Computed values

## Se5S3 in P1
OFR2 results
remark: doubtful: it includes the strain energy of another functional's geometry
mixing energy relative to S and Se in the C2221 structure: 23.96 meV per atom